| crystal | space group | method | heat of formation [eV per atom] |
|---|---|---|---|
| C14H8Cl2N2O4 | P-1 | r2SCAN+rVV10 | -0.23 |
| SrAu₂Si₂ | I4/mmm, tetragonal | r2SCAN | -0.52 |
| ordered Mg₁.₅Zn₃.₅Au₂ | C2/m, monoclinic | r2SCAN | -0.30 |
| TlYHgS₃ | Cmcm, orthorhombic | r2SCAN+rVV10 | -1.18 |
| ScCoSn | P4/nmm | r2SCAN | -0.46 |
| Ga₂Te₂BrCl | Cm, monoclinic | r2SCAN+rVV10 | -0.72 |
| YPdSi2 | Pnma | r2SCAN | -0.89 |
| Rb₃V(PO₄)₂ | P3̄m1, trigonal | r2SCAN+U | -2.54 |